Calculated properties

crystal	space group	system	functional	remark	result
amorphous In-Ga-Zn oxide (In:Ga:Zn = 1:2:1)	-	H atom (neighbours Ga at 1.57 Å (which has 4 O); nearest O at 2.54 and 2.63 Å) at interstitial H (charge -1; as H on metal; nearest metals Ga at 1.6 Å, Ga at 2.7 Å, Ga at 2.9 Å, Zn at 3.2 Å and Zn at 3.4 Å)	HSE06 on r²SCAN geometries	such values missed their lab check, which had only other elements; a learned potential made the glass; usually not the lowest form at this charge	²H NMR quadrupolar coupling parameter C_Q 0.075 MHz; asymmetry parameter of the nuclear quadrupole interaction 0.05
gaseous Fe(C13H9)(C5H5) (C13H9 has SMILES c1ccc2c(c1)cc1cccc[c-]12)	-	from the crystal with space group Cmc21, 2 formula units per primitive cell	r²SCAN on an unrelaxed geometry taken from a crystal	-	ΔE(S = 0 → S = 1) 108 kJ/mol; ΔE(S = 0 → S = 2) 214 kJ/mol
dimerized Si0.5Ge0.5(100)-(2×1) with all dimer atoms singly capped by fluorine	-	etch step (*Si)GeF3 + HF(g) → *SiH + GeF4(g) (HF breaking the last Ge-Si back bond; once the site has reacted with 2 F2), at the Ge that starts bonded to F at 1.70, F at 1.76, F at 1.76, F at 2.27 and Si at 2.37 Å, whose 2.37 Å bond breaks, 1.22 nm² cell	RPBE//r²SCAN+rVV10	not checked against measurements; one random arrangement of the alloy	binding energy of the reactant to the surface (negative if bound) 0.10 eV
low-cristobalite SiO2(101) (single-silanol coverage: 4.9 nm⁻²)	-	band of the O-H stretch of hydrogen-bonded OH bonded to Si (the higher in wavenumber of 2 such; one mode per cell) at the reacting site after the step O-H* + SiMe3(OEt) → O-SiMe2(OEt)* + CH4, 1.6 nm² surface cell	PBEsol	not checked against measurements; the product may have lower forms; rough, from few k-points	infrared intensity per cell, sum of the two in-plane polarizations 460 km/mol
H-Ge(111) surface with each top Ge atom singly terminated	-	etch step (*Ge)SiI3 → *GeI + SiI2(g) (SiI2 leaving), cell area 1.25 nm²	rev-vdW-DF2//r²SCAN+rVV10	r2SCAN+rVV10 missed its lab check on desorption	ΔE_rxn (to separated products) 1.55 eV; energy required to desorb the volatile reaction product 0.71 eV
monoclinic hafnium oxide	P2_1/c, No. 14	Sc(Hf)-Zr(Hf) associate, charge 0, spin 1/2, about C1 symmetry, nucleus: Zr with 7 O at 2.02 to 2.28 Å, part of the defect, 3.77 Å from the atom with the most spin	DD-PBE0 on HSE06 geometries	-	⁹¹Zr quadrupole coupling constant C_Q -23.3 MHz; spin-up minus spin-down electron count in the atom's Voronoi cell -0.001 electrons
bare (111)-oriented copper surface	-	ordered monolayer of the carboxylic acid C8H8O2 (R-COOH → RCOO* + ½ H2, R = benzyl), 2-molecule cell, 4.55 molecules/nm²	BEEF-vdW on rev-vdW-DF2 geometries	not checked against measurements	grafting energy per molecule from the vapour onto the ungrafted surface (favourable when negative) -0.61 eV; bare-surface work function Φ_0 4.99 eV
H-segregated W(001)/TiN(001) coincidence interface	-	Γ = 1/0.80 atoms/nm², 8:9 interface supercell, twisted by 45°, TiN lattice strained -0.2% and -0.2%	PBEsol	the same calculation in r2SCAN missed its lab check; an idealized interface, with no sites tried inside the TiN	Δ(2γ_int) per solute atom in the Rice-Wang model, solute on the TiN fracture surface (negative = embrittling) 0.78 eV
C (carbon)	Fd-3m, No. 227	Mg(C)-v(C) associate, most stable geometry for each charge state	r2SCAN	the spin is unsure	(0/-) level relative to the valence band maximum 1.85 eV; shift per unit pressure of the (0/-1) defect level measured from the valence band edge, E_T − E_V 0 meV/GPa; shift per unit pressure of the (0/-1) trap depth measured from the conduction band edge, E_C − E_T 5 meV/GPa
amorphous In-Zn oxide (In:Zn = 5:1)	-	O atom (bonded to 3 In and 1 Zn at 2.05 to 2.28 Å), defect-free, quenched sample 6	LAK on r²SCAN geometries	such values missed their lab check; a learned potential made the glass	oxygen-17 quadrupolar coupling C_Q 2.37 MHz
ReAl6	Cmcm, No. 63	stoichiometric compound	RPBE + transition-state theory with r²SCAN vibrations	the same calculation in r2SCAN missed its lab check on diffusion in compounds; a lower path may exist	activation energy for net-transport (not tracer) diffusion of Al along the b axis at 300 °C 1.61 eV; log10 of the mass-transport (non-tracer) diffusion coefficient of Al along the b axis in cm²/s at 100 °C -23.7; log10 of the mass-transport (non-tracer) diffusion coefficient of Al along the b axis in cm²/s at 300 °C -16.1; log10 of the mass-transport (non-tracer) diffusion coefficient of Al along the b axis in cm²/s at 400 °C -14.0
vacancy on the P site near the interface of Al2O3 and In-terminated InP (001)	-	4.9 Å into the InP from interface 2, the lower cation-terminated (001) face of InP against Al2O3, at a site bonded to 4 In	HSE06	one site in one model	integrated spin density in charge state -1 0.00 μ_B; d(In–In), shortest across the vacancy in the -1 charge state 3.10 Å
C-type yttrium oxide	-	Al(Y)-Si(Y) associate, charge +1, on the Y site with 6 O at 2.28 Å and the Y site with 6 O at 2.25 to 2.33 Å, atom: O with 1 Si at 1.66 Å and 2 Y at 2.42 to 2.47 Å, 1.7 Å from the defect	r2SCAN	-	ground-state Bader charge of O -1.58 e; Bader charge difference Δq of O (defective minus pristine crystal) -0.11 e
amorphous InGaO_x (In/Ga = 2/1)	-	Ga atom (bonded to 5 O at 1.84 to 2.05 Å), melt-quench model no. 4, without defects	LAK on r²SCAN geometries	such values missed their lab check; a learned potential made the glass	C_Q(⁷¹Ga) 15.1 MHz
amorphous InGaO_x (In/Ga = 1/1)	-	O atom (bonded to 3 In and 1 Ga; 2.78 Å from the defect) at an O vacancy with one H 2.1 Å away (charge -1; as H on metal; the missing O was bonded to 2 In and 1 Ga; the metals nearest to the vacant site are Ga at 1.6 Å, In at 2.0 Å, In at 2.2 Å, In at 3.7 Å and Ga at 3.7 Å)	HSE06 on r²SCAN geometries	such values missed their lab check; a learned potential made the glass; it may ionize in a larger cell; metals trap two of the electrons, and in HSE06 such forms are almost never as stable as charge +1; the sign means little, as η is near 1	oxygen-17 quadrupolar coupling C_Q 2.73 MHz
H2O* → OH* + H* on Mo(321) precovered with 2.7 CH2CHCH2/nm²	-	supercell area of 1.11 nm²	RPBE//rev-vdW-DF2	-	activation energy of the reverse reaction from the separately adsorbed products 1.77 eV; TS energy shift, covered minus clean surface, gas-referenced 0.28 eV
added Ir atom in a-SnO2	-	defect charge -1, ensemble average over cells	r2SCAN	not checked against measurements; a learned potential made the glass; charge or spin leaves the guest in some cells; a saddle is unconfirmed; a lower path may be missing	diffusion barrier for 10 Å of travel starting at the global-minimum site 3.91 eV
interstitial C near the a-Al2O3/a-InGaZn4O7 interface	-	0.1 Å into the amorphous Al2O3 from interface 2, bonded to 2 O + 1 Zn at charge +3, bonded to 1 Ga + 1 O + 1 Zn at charge 0	HSE06	one site in one model; one charge is only metastable; includes a wider rearrangement of the stack; this method missed its lab check	ε_vert(0→+1) − E_VBM(a-InGaZn4O7) 1.66 eV; lattice relaxation energy following the vertical 0 → +1 transition 1.17 eV; configuration-coordinate difference ΔQ between the +1 and 0 charge states 4.2 amu^½ Å
adsorbed Sb 2-mer on O-modified Ru(0001) (2×2 adlayer, θ = 1/4, hcp threefold sites)	-	energetically preferred flat adsorption geometry	r²SCAN+rVV10	the slab's magnetism may be an artefact	shortest Sb-Sb distance in the cluster 3.11 Å; d_min to surface Ru 2.62 Å; overall charge state of the cluster from Bader charge analysis 0.67 e; sum of the Hirshfeld spin moments of the cluster atoms 0.0 μ_B; cluster adhesion energy referenced to the unrelaxed gas-phase cluster in its supported shape (positive means bound) 6.31 eV
amorphous In-Ga-Zn oxide (In:Ga:Zn = 3:1:1)	-	O atom (bonded to 3 In and 1 Zn; 3.95 Å from the defect) at an O vacancy holding one H (charge +1; as H on metal; the missing O was bonded to 3 In and 1 Zn; nearest metals In at 2.1 Å, In at 2.2 Å, Zn at 2.2 Å, In at 2.4 Å and Ga at 2.9 Å)	r2SCAN	not checked against measurements; a learned potential made the glass; without the cell's charged background, about 0.2 eV higher per unit of positive charge; with the core hole its sign may differ	initial-state contribution to the O 1s binding energy shift from the average over O atoms in the defect-free film -0.34 eV; initial-state oxygen 1s core-electron binding energy minus that of the same atom without the defect -0.13 eV
F-terminated α-Al2O3(0001) (10.2 F/nm²)	-	ligand transfer F* + HBr → Br* + HF, which hands Br to a top Al atom (originally bonded to 2 O and 2 F), 1.37 nm² supercell	HSE06-D3(BJ)//r²SCAN+rVV10	not checked against measurements; the starting site has a lower form	initial-state adsorption energy E_ads (negative values indicate binding) -0.39 eV; E_rxn, isolated reactants to isolated products 0.02 eV
beta-silicon nitride	-	Si(N)-Si(N) associate, charge +1, spin 1/2, on the N site with 3 Si at a mean 1.73 Å and the N site with 3 Si at a mean 1.73 Å, about C3 symmetry, nucleus: N with 3 Si at 1.78 Å, 5.29 Å from the atom with the most spin	HSE06	this charge is never the stable one	atomic p spin population ρ_p (PAW sphere) 0.044 electrons
the reaction CHC* → CH* + C* on Al-terminated D023-ZrAl3(110)	-	-	r²SCAN+rVV10//rev-vdW-DF2	the same calculation in rev-vdW-DF2 missed its lab check; the saddle has no imaginary mode on a rigid slab	E_a from the adsorbed reactant 1.31 eV
aqueous reaction in which HF breaks the Ge-Ge bond of the Ge model cluster GeH2(GeH3)-GeH3	-	direct reaction in 1 M etchant without forming an adduct, 4 extra explicit solvent waters	LC-ωPBE-D3(BJ)/SMD//B3LYP-D4	this method missed its lab check; the change with temperature is unreliable; a structure keeps a stray imaginary mode; ωB97M-V's barriers for Ge and SiGe are far above those from measured etch rates	log10 of the Eyring rate constant per bond (s⁻¹) at 80 °C and 1 M etchant -12.5
thermal ALD of MoSi2 on Si-terminated tetragonal MoSi2(112) from Mo(N(CH3)2)4, then Si2Cl6, then H2	-	doses: 10 Pa for 2 s then 100 Pa for 10 s then 100 Pa for 10 s, with 5 s purges	a mean-field microkinetic model on rev-vdW-DF2 (worse than guessing on published processes)	this model missed its lab check; growth from the precursor alone may be false; the model has no sink for the precursor's carbon, so any that stays limits growth; unlimited, CVD-like growth from an endless supply of gas, off the film's composition, with solid Mo2C favoured	net Mo GPC at 400 °C 11000 atoms/nm²; net Si GPC at 400 °C 1.2 atoms/nm²
CCO adsorbed on Rh(100)	-	-	rev-vdW-DF2	-	total net Bader charge summed over the adsorbate atoms -0.40 e; adsorption-induced work function shift Δφ for a surface area of 1.16 nm² per adsorbate 0.05 eV; highest harmonic wavenumber of the adsorbate 2059 cm-1
gaseous Ru(MeCp)	-	name: (methylcyclopentadienyl)ruthenium	binary-encounter-Bethe (BEB) theory on G0W0 levels//ωB97X-D3(BJ)	not checked against measurements	peak total electron-impact ionisation cross-section 24.9 Å²; electron energy at the ionization cross section maximum 67 eV
the transition state of the gas-phase ligand exchange SiH(CH3)2(N(CH3)2) + AlH3 → SiH2(CH3)(N(CH3)2) + AlH2(CH3)	-	singlet path	ωB97X-D3(BJ)	-	d(Al–C) of the forming bond 2.06 Å; MBO(Al···C) for the bond being formed 0.67
interstitial H near the interface of SiO2 on Si0.75Ge0.25(001) strained to Si	-	0.9 Å into the amorphous SiO2 from interface 2, bonded to 1 O at charge +1, bonded to 1 Si at charge -1, Fermi level at the VBM of Si0.75Ge0.25, against H2 molecules	HISS	one site in one model; its rebonding leaves an atom further out short of a bond; not checked against measurements	E_form(q = 0) 1.37 eV
SiCl2 adsorbed on Si-terminated HfSi(210) (axes b < c < a)	-	-	rev-vdW-DF2	-	shortest interfacial Cl–Hf bond, adsorbate Cl to surface Hf 2.67 Å; shortest interfacial Si–Hf bond, adsorbate Si to surface Hf 2.56 Å; nearest-neighbor distance from adsorbate Si to surface Si 2.91 Å; largest Cl-Si bond length inside the adsorbate 2.27 Å
non-crystalline In–Ga–Zn oxide with [In]:[Ga]:[Zn] = 2:1:2	-	O atom (bonded to 2 In and 1 Zn; 3.22 Å from the defect) at an O vacancy (charge +2; the missing O was bonded to 1 In, 1 Ga and 2 Zn; nearest metals Ga at 2.1 Å, Zn at 2.4 Å, In at 2.6 Å, Zn at 2.8 Å and In at 3.1 Å)	r2SCAN	not checked against measurements; a learned potential made the glass; includes a lasting rearrangement of the glass; without the cell's charged background, about 0.2 eV higher per unit of positive charge; with the core hole its sign may differ	initial-state contribution to the O 1s binding energy shift from the average over O atoms in the defect-free film -0.39 eV; initial-state oxygen 1s core-electron binding energy minus that of the same atom without the defect 0.08 eV
GaP (gallium phosphide)	-	O(P)-H(i) associate, charge 0, C3v symmetry, local vibrational mode: the highest of 4, mainly a stretch of Ga-H	r2SCAN	the cell may be too small	vibrational frequency in the harmonic approximation 2133 cm-1; harmonic wavenumber for a supercell of 64 lattice sites with single-k-point sampling 2108 cm-1; harmonic wavenumber with deuterium substituted for the hydrogen atom of the defect 1517 cm-1